Computed values

According to MACE-MPA-0 (machine-learned potential), La3Ti2N3O4 (space group I-4m2) (+2% uniaxial strain along [110], other dimensions held) has a strain energy per atom of 4.729 meV per atom and a σ_uniaxial (tensile > 0) of 5.512 GPa.

At the PET-MAD-S 1.6 (machine-learned potential) level, monoclinic Ta5HfC3Si3 (space group Cm, no. 8) ((001) plane strained biaxially by -1%) shows a strain energy per atom of 3.415 meV per atom and a mean in-plane stress σ∥ (positive = tensile) of -3.934 GPa.

According to Tersoff (force field), monoclinic Ge3Si (space group Cm, no. 8) ((001) plane strained biaxially by -3%) has a strain energy per atom of 22.18 meV per atom and a mean in-plane stress σ∥ (positive = tensile) of -5.577 GPa.

According to EAM (force field), PdNi9Al2 (space group P4/mmm) (-3% biaxial strain in the (001) plane) has a strain energy per atom of 10.88 meV per atom and a mean in-plane stress σ∥ (positive = tensile) of -5.215 GPa.

At the rigid-ion Morse (force field) level, polar orthorhombic zirconium oxide ((100) plane strained biaxially by +1%) shows a strain energy per atom of 3.745 meV per atom and a mean in-plane stress σ∥ (positive = tensile) of 5.236 GPa.

At the PBE level, rhombohedral BaAg2Pb (space group R-3m, no. 166) (-3% [0001] uniaxial strain) (remark: doubtful) shows a strain energy per atom of 2.924 meV per atom.

At the r2SCAN level, orthorhombic SnSi3Ge4 (space group Amm2, no. 38) ((001) plane strained biaxially by +2.4%) shows a strain energy per atom of 10.83 meV per atom and a mean in-plane stress σ∥ (positive = tensile) of 3.132 GPa.

At the PBE level, a sheet of BN (+1.6% biaxial strain in its plane) shows a strain energy per atom of 14.64 meV per atom and an average in-plane stress σ2D (+ tensile, − compressive) of 5.181 N/m.